Ta substituting for one Cu atom at a depth of 2.5 Å in Cu(110) by RPBE on rescaled rev-vdW-DF2 geometries (remark: the same calculation in rev-vdW-DF2 missed its lab check on pure metals) -> Ta_Cu defect formation energy with chemical potentials from solid Ta and solid Cu 0.96 eV, solute segregation energy (zero at the corresponding site 3.7 Å deep, negative where this site is more stable) -0.23 eV
anatase TiO2 in I41/amd, Cu on Ti's site, in its lowest form at each charge by DFT (r2SCAN) (remark: the supercell may bias an open shell's anisotropy; not checked against measurements) -> lowest diagonal component of the elastic dipole tensor in its principal axes, for charge state -1 and a Fermi level at the valence band edge (positive if it swells the crystal) -2.5 eV, P2 (principal elastic dipole components ordered P1 ≤ P2 ≤ P3, positive = expansive), q = -1, EF = E_VBM 1.2 eV, largest principal value of the elastic dipole tensor in charge state -1 with the Fermi level at the VBM (positive for lattice expansion) 1.2 eV
2H-phase MoS2 (P63/mmc) with 4.17% Nb-for-Mo substitution (dopant concentration 7.7×10²⁰ cm⁻³), bulk layered compound, periodic impurities in the neutral charge state, lattice vectors from r2SCAN+rVV10 before doping, SOC off by LAK on r2SCAN+rVV10 geometries (remark: the same calculation in HSE06 missed its lab check) -> rigid-band optical effective mass of the undoped host along the c axis at the same hole density 1.05 m_0, m_opt,⊥c of the pristine host under rigid-band hole doping to the same carrier concentration 0.781 m_0
S-substitutional Hf in freestanding ML 1T-HfS2 by rev-vdW-DF2 (remark: a further charge may be stable) -> equilibrium charge state at midgap 1 e
OH-terminated amorphous SiO2 (4.1 OH nm⁻²), tricarbonyl(trimethylenemethane)ruthenium adsorbed on a full inhibitor layer of 2,2,6,6-tetramethyl-3,5-heptanedione (enol) (bound by Hthd + OH* → C11H19O2* + H2O; 1.4 per nm²), less one molecule per cell,, lateral cell area 1.45 nm², under 10 Pa of gas by transition-state theory on HSE06-D3(BJ)//r2SCAN+rVV10 (remark: not checked against measurements; one patch of a glass that a learned potential made; the slab has a lower form; with estimated vibrations) -> log10 of the equilibrium fractional coverage of the molecular (non-dissociated) precursor state at 250 °C, ignoring its reactions -6.3
the reaction 2 MoOCl3(g) + Si2H6(g) → Mo(s) + MoO2Cl2(g) + 2 SiCl2(g) + 3 H2(g) by ωB97M-V with measured sublimation enthalpies (remark: this method missed its lab check) -> heat of reaction at 298 K (ΔH) -1.10 eV
cerium-doped HfO2 in the monoclinic P21/c structure (12.5% of cation sites, layer-by-layer filling of adjoining cation planes perpendicular to the ferroelectric phase's a axis), fully relaxed Hf28Ce4O64 supercell by r2SCAN+rVV10 -> ρ 9.707 g/cm3, effective IR-active phonon frequency 330 cm⁻¹
the gas-phase dissociative electron attachment e⁻ + SnF2(OH) → SnF2⁻ + OH by PBE0-D3(BJ)//ωB97X-D3(BJ) (remark: not checked against measurements) -> 0 K thermochemical limit for the reaction 0.46 eV
amorphous In-Ga-Zn oxide (In:Ga:Zn = 2:1:1), Zn atom (bonded to 4 O at 1.94 to 2.01 Å), defect-free, quenched sample 2 by HSE06 on r2SCAN geometries (remark: such values missed their lab check; a learned potential made the glass) -> nuclear quadrupole coupling constant C_Q of ⁶⁷Zn 20.4 MHz
W segregant at the Ti-terminated Mo(110)/TiN(111) coincidence interface, solute occupying the most open Mo site, one per 0.98 nm², surface cells matched 14:13, rotated by 0.8°, TiN strained 0.2% and -2.7% by DFT (r2SCAN) (remark: not checked against measurements; an idealized interface, with no sites tried inside the TiN) -> E_seg vs. substitutional solute in bulk Mo (E_seg < 0: segregation favored) 0.03 eV
bare (100) face of TiN, F atom (bonded to Hf, and to Ti of the surface; one of 4 alike) of intact adsorbed HfF4, surface coverage 0.86 nm⁻² by RPBE ΔSCF on r2SCAN+rVV10 geometries (remark: its lab check passed, but had no case like this) -> Fermi-referenced F 1s XPS binding energy calibrated to a single measured peak 685.70 eV
gaseous triethoxoantimony (Sb(OEt)3), C atom (bonded to 3 H and C; one of 3 alike), isolated molecule by r2SCAN+rVV10 -> interatomic distance between bonded C and H atoms 1.09 angstrom, bond distance R(C–C) 1.51 angstrom
gaseous Ru(CO)2(NH3), name: amminedicarbonylruthenium by CCSD(T)//ωB97X-D3(BJ) (remark: not checked against measurements) -> VIE 6.93 eV, adiabatic ionization energy (AIE) 6.82 eV, vertical electron affinity 0.49 eV, adiabatic EA 0.68 eV, anion VDE 0.76 eV
ordered Sc0.125Al0.875N in Cm, C_Al center, ordered compound, not a random alloy, Wyckoff site 2a, 4 × N at d_avg = 1.91 Å by r2SCAN with HSE06 band edges (remark: a charge may not be stable; an unsure finite-size correction; the host's gap may be too narrow; this method missed its lab check) -> (−2/−3) CTL above the VBM 5.27 eV, (−2/−3) CTL below the CBM 0.08 eV
(0001)-oriented α-Al2O3 with a hydroxylated surface, 15.3 bridge-bonded OH per nm², reaction O-H* + O-SiH2I* → (O)2SiH2* + HI (later ligand exchange; following O-H* + SiH2I2 → O-SiH2I* + HI; the grafted Si is bonded to one O of the surface), slab model with a 1.37 nm² lateral cell by ωB97M-V//r2SCAN+rVV10 (remark: not checked against measurements) -> reaction energy to the separated products at the best site found 0.56 eV
the gas-phase dissociative electron attachment e⁻ + AuMe2 → AuMe + CH3⁻ by CCSD(T)//ωB97X-D3(BJ) (remark: not checked against measurements) -> 0 K thermochemical limit for the reaction 0.93 eV